| Crystal | Symmetry | System | Functional | Result |
|---|---|---|---|---|
| Dy2Cu(SO4)2(TeO3)2 | P-1 | at 300 K | r²SCAN | frequency below which phonons contribute 50% of κ_L in 100 nm grains 53 1/cm; frequency below which phonons contribute 90% of κ_L in 100 nm grains 263 1/cm |
| Bi3(TeO6)(BO3) | P63 | - | r²SCAN | relative change in cell parameter a (%) for a relative volume change of 1% 0.30; relative change in cell parameter c (%) for a relative volume change of 1% 0.40 |